Simulation summary

K2YO6I (Fm-3m), (110) surface, 5.8 Å film
functional: DFT (PBEsol)
VBM depth below vacuum: 5.8 eV

AgGaS2 (Pna21), (010) surface, 4.0 Å film
functional: r2SCAN+D3(BJ)-ATM
VBM depth below vacuum: 6.4 eV

Mg₂Zn₃S₄Se (I-4m2), (100)-oriented surface, 5.8 Å thick layer
functional: r2SCAN meta-GGA
VBM depth below vacuum: 6.0 eV

PbSnS2 (P21/c), sheet, 2 layers
functional: HSE06 hybrid DFT
VBM depth below vacuum: 4.6 eV

InGa₃P₂As₂ (Cm), (010)-oriented surface, 8.0 Å thick layer
functional: r2SCAN meta-GGA
VBM depth below vacuum: 5.4 eV

GeSi3 (Pmmn), (100) surface, 7.8 Å film, hydrogen-capped
functional: HSE06 hybrid DFT
VBM depth below vacuum: 5.0 eV

CaV₂O₆ (C2/c), (010)-oriented surface, 9.8 Å thick layer
functional: WC
VBM depth below vacuum: 7.7 eV

Pb₃Se₂Te (P-3m1), (11-20)-oriented surface, 8.8 Å thick layer
functional: HSE06 hybrid DFT
VBM depth below vacuum: 5.1 eV

Sn₂Si₅ (C2/m), (001)-oriented surface, H-passivated thin film, t = 9.2 Å
functional: DFT-LDA
VBM depth below vacuum: 4.7 eV

triclinic NbS₃, nanosheet, 2-layer
functional: GAM
VBM depth below vacuum: 4.8 eV

SrAg₂Te₂ (P-3m1), (10-11)-oriented surface, 3.5 Å thick layer
functional: HISS
VBM depth below vacuum: 4.8 eV

InSbTe₂ (R3m), (11-20)-oriented surface, 4.3 Å thick layer
functional: DFT (PBEsol)
VBM depth below vacuum: 4.7 eV